Calculated properties

monoclinic TlIn₅S₆ (P2₁/m, no. 11) by r2SCAN and r2SCAN+rVV10 -> electronic permittivity 7.59, ionic permittivity 12.6, refractive index 2.75, birefringence 0.103, reflectance below the gap 0.218, electronic polarisability 49.3 Å³ per formula unit
hexagonal Ba₄OI₆ (P6₃mc, no. 186) by DFT-HSE06 -> electronic permittivity 3.79, refractive index 1.95, birefringence 0.006, reflectance below the gap 0.103, electronic polarisability 49.7 Å³ per formula unit
orthorhombic AgP₂O₆ (Cmcm, no. 63) by r2SCAN and HSE06 -> electronic permittivity 3.72, ionic permittivity 4.30, refractive index 1.93, birefringence 0.465, reflectance below the gap 0.100, electronic polarisability 12.9 Å³ per formula unit
Ba3NbO6 (P1) by r2SCAN and HSE06 -> electronic permittivity 4.17, ionic permittivity 17.4, refractive index 2.04, birefringence 0.300, reflectance below the gap 0.117, electronic polarisability 21.5 Å³ per formula unit
triclinic AsP₂O₇ (P1, no. 1) by DFT-r2SCAN -> electronic permittivity 2.99, ionic permittivity 6.05, refractive index 1.73, birefringence 0.072, reflectance below the gap 0.071, electronic polarisability 11.9 Å³ per formula unit
β-TaON (P21/c) by DFT-HSE06 -> electronic permittivity 7.18, refractive index 2.68, birefringence 0.251, reflectance below the gap 0.208, electronic polarisability 5.14 Å³ per formula unit
monoclinic Cu₂CoB₂O₆ (P2₁/c, no. 14) by DFT-HSE06 -> electronic permittivity 3.58, refractive index 1.89, birefringence 0.236, reflectance below the gap 0.095, electronic polarisability 12.1 Å³ per formula unit
monoclinic GeOSe (P2₁/c, no. 14) by r2SCAN and r2SCAN+rVV10 -> electronic permittivity 4.65, ionic permittivity 2.77, refractive index 2.16, birefringence 0.619, reflectance below the gap 0.134, electronic polarisability 8.54 Å³ per formula unit